strontium zinc oxysulfide (P6<sub>3</sub>mc) / ensemble Monte Carlo (on r2SCAN's valleys corrected by HSE06) / average electron velocity over the first 50 nm at 100 kV/cm 1.19 10⁷ cm/s / electron drift velocity at 100 kV/cm 1.26 10⁷ cm/s
In<sub>6</sub>AsP<sub>5</sub> (P31m), bands: r2scan, direction: fastest, kelvin: 300, field: 100, length: 50 / Monte Carlo on r2SCAN's valleys / average electron velocity over the first 50 nm at 100 kV/cm 5.56 10⁷ cm/s / μ<sub>e</sub> along the field (Monte Carlo) 5800 cm²/Vs
Ag2MgSnS4 (I-42m), bands: hse06, direction: fastest, kelvin: 300, field: 100, length: 50 / ensemble Monte Carlo (on r2SCAN's valleys corrected by HSE06) / average electron velocity over the first 50 nm at 100 kV/cm 2.05 10⁷ cm/s / μ<sub>e</sub> along the field (Monte Carlo) 530 cm²/Vs
ZnIn<sub>2</sub>Se<sub>3</sub> (R3m), bands: hse06, direction: fastest, kelvin: 300, field: 100, length: 50 / ensemble Monte Carlo (on r2SCAN's valleys corrected by HSE06) / average electron velocity over the first 50 nm at 100 kV/cm 2.32 10⁷ cm/s / μ<sub>e</sub> along the field (Monte Carlo) 810 cm²/Vs
ordered Mg<sub>0.5</sub>Zn<sub>0.5</sub>S (R3m) / ensemble Monte Carlo (on r2SCAN's valleys corrected by HSE06) / average electron velocity over the first 50 nm at 100 kV/cm 1.72 10⁷ cm/s / electron drift velocity at 100 kV/cm 1.89 10⁷ cm/s
HgZn<sub>2</sub>Se<sub>3</sub> (Cc), bands: hse06, direction: fastest, kelvin: 300, field: 100, length: 50, deformation: 2 / ensemble Monte Carlo (on r2SCAN's valleys corrected by HSE06, with an input set by hand) (remark: with an input chosen by hand) / average electron velocity over the first 50 nm at 100 kV/cm 3.96 10⁷ cm/s / μ<sub>e</sub> along the field (Monte Carlo) 1100 cm²/Vs
InAlSe3 (Cm), bands: hse06, direction: fastest, kelvin: 300, field: 100, length: 50 / ensemble Monte Carlo (on r2SCAN's valleys corrected by HSE06) / average electron velocity over the first 50 nm at 100 kV/cm 2.30 10⁷ cm/s / μ<sub>e</sub> along the field (Monte Carlo) 430 cm²/Vs
InGaSe<sub>3</sub> (Cmc2<sub>1</sub>), bands: hse06, direction: fastest, kelvin: 300, field: 100, length: 50 / ensemble Monte Carlo (on r2SCAN's valleys corrected by HSE06) / average electron velocity over the first 50 nm at 100 kV/cm 1.86 10⁷ cm/s / μ<sub>e</sub> along the field (Monte Carlo) 520 cm²/Vs
CuHgCdZnAlTe<sub>5</sub> (P1), bands: hse06, direction: fastest, kelvin: 300, field: 100, length: 50 / ensemble Monte Carlo (on r2SCAN's valleys corrected by HSE06) / average electron velocity over the first 50 nm at 100 kV/cm 3.87 10⁷ cm/s / μ<sub>e</sub> along the field (Monte Carlo) 1500 cm²/Vs